Calculated properties

alpha-alumina (space group No. 167), complex of interstitial O and Ge incorporated on the Al sublattice
functional: HSE06
association energy (Ge_Al^• + O_i^• ⇌ (Ge_Al–O_i)^••, > 0 is attractive): -0.37 eV
association energy (Ge_Al^• + O_i^× ⇌ (Ge_Al–O_i)^•, > 0 is attractive): -0.15 eV
association energy (Ge_Al^• + O_i′′ ⇌ (Ge_Al–O_i)′, > 0 is attractive): 0.92 eV
association energy (Ge_Al′ + O_i′′ ⇌ (Ge_Al–O_i)′′′, > 0 is attractive): 0.08 eV

bixbyite indium oxide, complex of W incorporated on the In sublattice and C incorporated on the O sublattice
functional: r2SCAN
remark: the host may rearrange around C_O–W_In(+8); C_O–W_In(+8) may not be converged; C_O(+5) may not be converged; a level of C_O–W_In may be missing
association energy (C_O^••••• + W_In^••• ⇌ (C_O–W_In)^••••••••, > 0 is attractive): -5.03 eV

ordered Hf0.5Zr0.5O2 (space group No. 7), complex of Y incorporated on the Hf sublattice and La incorporated on the Hf sublattice, ordered alloy
functional: HSE06
remark: the host may rearrange around La_Hf–Y_Hf(+2); the host may rearrange around La_Hf(+1); the host may rearrange around Y_Hf(+1)
association energy (La_Hf^• + Y_Hf^• ⇌ (La_Hf–Y_Hf)^••, > 0 is attractive): 0.83 eV

diamond-cubic Ge (space group Fd-3m), Si on Ge's site next to interstitial F
functional: HSE06
association energy (Si_Ge^× + F_i^• ⇌ (Si_Ge–F_i)^•, > 0 is attractive): 0.39 eV
association energy (Si_Ge^× + F_i′ ⇌ (Si_Ge–F_i)′, > 0 is attractive): 0.32 eV

C (carbon) (space group No. 227), complex of a substitutional S atom and a substitutional N atom
functional: HSE06
association energy (N_C^• + S_C^• ⇌ (N_C–S_C)^••, > 0 is attractive): 0.33 eV
association energy (N_C^× + S_C^• ⇌ (N_C–S_C)^•, > 0 is attractive): 3.17 eV

ZnO (zinc oxide), complex of N incorporated on the O sublattice and In incorporated on the Zn sublattice
functional: HSE06
remark: the host may rearrange around N_O(+3)
association energy (E_F at the VBM, > 0 is attractive): -1.37 eV

beta-gallium oxide (space group No. 12), complex of Li incorporated on the Ga sublattice and Fe incorporated on the Ga sublattice
functional: HSE06
association energy (Fermi level at the host's own trapped hole's level, > 0 is attractive): 0.06 eV
association energy (E_F at midgap, > 0 is attractive): 0.09 eV
association energy (E_F at the CBM, > 0 is attractive): -0.30 eV
association energy (neutral defects, > 0 is attractive): 0.24 eV

zinc-blende CdTe (space group F-43m), P on Te's site next to a vacancy of Cd
functional: r2SCAN
remark: the host may rearrange around P_Te–v_Cd(-1); P_Te–v_Cd can rearrange into a lower defect
association energy (P_Te′ + Vac_Cd^× ⇌ (P_Te–Vac_Cd)′, > 0 is attractive): 0.24 eV